Simulation summary

Q: What does HSE06 give for neutral V_Mo in a sheet of MoS2 (under -2.4% of biaxial strain in its plane, 36-atom cell)?
A: The computed widest gap near the Fermi level is 1.018 eV and the computed gap between filled and empty levels is 0.635 eV.

Q: What does PBE give for A15 SiV3?
A: The lattice constant a is 4.700 Å.
In the lab, it shows a = 4.725 Å (Cr3Si type).

Q: What does PBE give for Ag2P2S5Te [Cm]?
A: The energy of formation is -0.1 eV/atom.

Task: estimate the PBEsol result for Mn substituting for Ti in ZrTiNbN3 [I4mm] (1 in 5) (remark: doubtful).
Answer: lattice constant a 3.104 Å, lattice constant c 13.13 Å, mean distance from the doped site to its 6 nearest neighbours 2.157 Å and change in volume per atom -0.597 %